First-principles data

1. H at the asymmetric 52.2° grain boundary (3 -4 0)/(2 -11 10) (Σ75) in fcc Cu, most stable arrangement found, 4.17 solute atoms per nm²: RPBE (remark: not checked against measurements; the solute changed the boundary's structure; may depend on the cell's size) mean segregation energy per solute atom from the most favorable site in bulk Cu, negative if bound -0.24 eV